Calculated properties

RPBE gives Al diffusion along the coincidence interface of Ru(0001) with Si-terminated 3C-SiC(111) (matched at 4:3 surface cells, rotated by 30°, SiC strained by 1.4% and 1.4%) (remark: the same calculation in r2SCAN missed its lab check; an idealized interface) an energy of substitutional Al relative to the lowest-energy Al configuration there of 0.00 eV and an energy of substitutional Al paired with an Ru-site vacancy, relative to the lowest-energy Al state there of 1.80 eV.